* monoclinic Ni₂Ge₃O₈ in C2/m, no. 12: vdW-DF2 net magnetization 0.31 μ_B/atom
* wolframite-type FeVO4 in P2/c, (001) surface, 7.1 Å film: HISS (remark: not the ground state) net magnetization 0.83 μ_B/atom
* tetragonal chromium tantalum carbide (CrTaC₂) in P4/mmm, no. 123, (110) surface, slab thickness = 8.6 Å: r2SCAN (remark: doubtful) net magnetization 0.58 μ_B/atom
* TaCuZn₂ intermetallic, slab cut parallel to the (110) plane, about 8 Å thick, with cobalt in place of the outermost copper: WC net magnetization 0.15 μ_B/atom
* tetragonal Co₂PdNi intermetallic in I-4m2, no. 119, (100) surface, slab thickness = 7.3 Å: r2SCAN net magnetization 1.28 μ_B/atom
* RuFeIr₃ intermetallic, slab cut parallel to the (001) plane, thickness: approx. 10 Å, indexing: ordered cell, substitution: Co for outermost Ir: r2SCAN (remark: doubtful) net magnetization 0.77 μ_B/atom
* monoclinic Pt₅Ni₇ intermetallic in C2/m, no. 12, (001) surface, slab thickness = 11.0 Å: HSE06 (remark: doubtful: the cells may be in different spin or electronic states, so their differences needn't come from the stated change) net magnetization 0.73 μ_B/atom
* trigonal Ru₅Co₃ intermetallic in P3m1, no. 156, (11-20) surface, slab thickness = 4.0 Å: PBEsol net magnetization 0.67 μ_B/atom
* CoAgCu in C2/m: vdW-DF2 net magnetization 0.50 μ_B/atom
* triclinic Mn₃Fe₆Co₂Ni₄ intermetallic in P-1, no. 2: PBEsol (remark: doubtful) net magnetization 0.70 μ_B/atom
* NaLi2CrO4 in I-42m: HISS net magnetization 0.12 μ_B/atom
* Fe3Ir in Fm-3m: r2SCAN net magnetization 2.39 μ_B/atom
* monoclinic tungsten molybdenum vanadium selenide (WMoVSe₆) in Cm, no. 8, free-standing 2D crystal, 2L: HSE06+D3(BJ) net magnetization 0.11 μ_B/atom
* Fe3Co3Pt2Ni2 in P4mm, (110) surface, 7.9 Å film: r2SCAN net magnetization 1.68 μ_B/atom
* orthorhombic CrAl intermetallic in Imma, no. 74, (110) surface, slab thickness = 6.1 Å: r2SCAN (remark: doubtful) net magnetization 0.45 μ_B/atom
* IrCoCuAl intermetallic, slab cut parallel to the (110) plane, about 8 Å thick, with gallium in place of the outermost aluminum: HSE06 net magnetization 0.48 μ_B/atom
* Fe2ZnAl in I-4m2, (100) surface, 7.2 Å film: r2SCAN net magnetization 1.30 μ_B/atom
* tetragonal Co₂NiAg intermetallic in I4/mmm, no. 139, (100) surface, slab thickness = 3.6 Å: r2SCAN net magnetization 1.21 μ_B/atom
* TiFe2Rh, (110) film, about 8 Å thick: r2SCAN (remark: doubtful) net magnetization 1.16 μ_B/atom
* orthorhombic MnFe₇ intermetallic in Cmmm, no. 65, (100) surface, slab thickness = 4.2 Å: HSE06 net magnetization 3.17 μ_B/atom
* tetragonal CrPd₄ intermetallic in I4/m, no. 87: HISS (remark: not the ground state) net magnetization 0.79 μ_B/atom
* In2MnZr2S6 in C2/m, (010) surface, 16.3 Å film: AM05 (remark: not the ground state) net magnetization 0.45 μ_B/atom
* ErTlSe2 in R-3m, (11-20) surface, 4.1 Å film: HSE06 net magnetization 0.75 μ_B/atom
* monoclinic Mn₂FePtNi₈ intermetallic in Cm, no. 8: r2SCAN net magnetization 1.36 μ_B/atom